{"formula": "bare NiSi (010) substrate (Pnma axes, b < a, c)", "case": "N atom (bonded to 2 C and Zr; one of 2 alike) of intact adsorbed Zr(NEtMe)4, surface coverage 0.44 nm⁻²", "xc": "r²SCAN+rVV10", "remark": "the thin slab distorts; the surface is metastable, as it has a lower form; partly dissociated, with a bond stretched by over 18%", "distance from N to its nearest bonded C neighbour [Å]": 1.46, "longest N–C bond [Å]": 1.47, "N-Zr bond distance [Å]": 2.07, "height h above the top non-H atom of the adsorbate-free slab [Å]": 3.8}